Crystal, Symmetry, Method, Result
BaCa2H6, P-62m, r2SCAN meta-GGA, density 2.93 g cm⁻³; E_compound − E_competing phases 52 meV atom⁻¹; atomisation energy per atom 2.86 eV atom⁻¹
CdIn2Te3, P3m1, r2SCAN+rVV10, density 5.70 g cm⁻³; atomisation energy per atom 2.75 eV atom⁻¹
RbYHgS3, P21/m, r2SCAN+rVV10, density 4.57 g cm⁻³; atomisation energy per atom 3.97 eV atom⁻¹
Pd3C2O2, P-31m, r2SCAN+rVV10, density 5.80 g cm⁻³; atomisation energy per atom 5.27 eV atom⁻¹; density of states at the Fermi level 0.229 per eV per atom